crystal & case & theory & remark & result \\
\hline
surface reaction between Al(CH3)3Cl* and Rh(PF3)2* giving Rh(CH3)(PF3)2* and Al(CH3)2Cl* on rhodium (211) & - & harmonic transition-state theory on optB88-vdW//rev-vdW-DF2 & the same calculation in rev-vdW-DF2 missed its lab check on barriers; only an estimate, as no saddle converged & log10 of the backward rate constant in site⁻¹ s⁻¹ at 300 °C and unit coverages -4.3 \\
the reaction Mo(NH2)(HF)F3* → Mo(NH2)F3* + HF* on Mo/N-terminated β-Mo2N(001) & - & harmonic transition-state theory on optB88-vdW//rev-vdW-DF2 & the same calculation in rev-vdW-DF2 missed its lab check on barriers; a lower minimum than the products' lies just after the saddle & log10 of the backward rate constant in site⁻¹ s⁻¹ at 300 °C and unit coverages 10.5 \\
surface step MoO2Cl2* + SiCl3* → MoO2Cl* + SiCl4* on the silicon-terminated (112) face of tetragonal MoSi2 & - & harmonic transition-state theory on RPBE//rev-vdW-DF2 & the surface itself rearranges; further bonds break past the saddle & log10 of the backward rate constant in site⁻¹ s⁻¹ at 300 °C and unit coverages -6.4 \\
dissociation of adsorbed MoO(OH)I2 into adsorbed MoO2I2 and H on Mo(111) & - & harmonic transition-state theory on optB88-vdW//rev-vdW-DF2 & the same calculation in rev-vdW-DF2 missed its lab check on barriers; a bond is so stretched that an adsorbate may be little more than its pieces; the barrier may be far too high, as the path may not begin at the reactant's lowest pose & log10 of the backward rate constant in site⁻¹ s⁻¹ at 300 °C and unit coverages -8.4 \\
the reaction Si3H8* + Cl* → SiH3SiH2SiH2* + HCl* on Si-terminated C49-TiSi2(021) (axes a < c < b) & - & harmonic transition-state theory on rev-vdW-DF2 & this method missed its lab check on barriers & log10 of the backward rate constant in site⁻¹ s⁻¹ at 300 °C and unit coverages 2.9 \\
Al(CH3)2Cl* + RuCl4* -> Al(CH3)2Cl2* + RuCl3* on Al-terminated RuAl (100) & - & harmonic transition-state theory on rev-vdW-DF2 & this method missed its lab check on barriers; a bond is so stretched that an adsorbate may be little more than its pieces; close to its periodic image, so may depend on the cell's size; further bonds break past the saddle & log10 of the backward rate constant in site⁻¹ s⁻¹ at 300 °C and unit coverages 4.3 \\
the reaction O2* → 2 O* on Ru(0001) precovered with 5.9 C2H5 per nm² & 1.02 nm² cell & harmonic transition-state theory on optB88-vdW//rev-vdW-DF2 & the same calculation in rev-vdW-DF2 missed its lab check on clean surfaces' barriers; no saddle was found on the path & log10 of the backward rate constant in site⁻¹ s⁻¹ at 300 °C and unit coverages -19.7 \\
the reaction SiO* → O* + Si* on Si-terminated tetragonal WSi2(112) & - & harmonic transition-state theory on optB88-vdW//rev-vdW-DF2 & the same calculation in rev-vdW-DF2 missed its lab check on barriers; the surface itself rearranges & log10 of the backward rate constant in site⁻¹ s⁻¹ at 300 °C and unit coverages 9.5 \\
reaction Al(CH3CH(CH2)CH3)2(CH3O)* → Al(CH3CH(CH2)CH3)(CH3O)* + CH3CH(CH2)CH3* on Al-terminated Al3Ta(110) & - & harmonic transition-state theory on r2SCAN+rVV10//rev-vdW-DF2 & the same calculation in rev-vdW-DF2 missed its lab check on barriers; the path may not begin at the reactant's pose & log10 of the backward rate constant in site⁻¹ s⁻¹ at 300 °C and unit coverages 12.2; common logarithm of the reaction probability per molecule striking the surface from the gas at 300 °C 0.0 \\
decomposition of adsorbed star-like C4 to adsorbed CCC and an adsorbed C atom over Si-terminated TaSi2(10-12) & star-C4: three bare carbon atoms around a fourth & harmonic transition-state theory on optB88-vdW//rev-vdW-DF2 & the same calculation in rev-vdW-DF2 missed its lab check on barriers; the surface itself rearranges; a lower minimum than the products' lies just after the saddle & log10 of the backward rate constant in site⁻¹ s⁻¹ at 300 °C and unit coverages 6.6 \\
dissociation of adsorbed SiH2F2 into adsorbed SiHF2 and H on Ir(111) & - & harmonic transition-state theory on rev-vdW-DF2 & this method missed its lab check on barriers; it probably has a faster way to split; no saddle, as the path falls straight to the products; a reactant or product has no intact minimum & log10 of the backward rate constant in site⁻¹ s⁻¹ at 300 °C and unit coverages 7.8 \\
reaction Al(CH3CH(CH2)CH3)2(CH2CHCH2)* → Al(CH3CH(CH2)CH3)2* + CH2CHCH2* on Al/Co-terminated CoAl(110) & - & harmonic transition-state theory on r2SCAN+rVV10//rev-vdW-DF2 & the same calculation in rev-vdW-DF2 missed its lab check on barriers; no saddle, as the path falls straight to the products; the slab's lower magnetic state isn't used & log10 of the backward rate constant in site⁻¹ s⁻¹ at 300 °C and unit coverages 10.0; common logarithm of the reaction probability per molecule striking the surface from the gas at 300 °C 0.0 \\
the reaction PO* → O* + P* on Si-terminated PtSi(011) (axes b < a < c) & - & harmonic transition-state theory on RPBE//rev-vdW-DF2 & the surface itself rearranges & log10 of the backward rate constant in site⁻¹ s⁻¹ at 300 °C and unit coverages 10.2 \\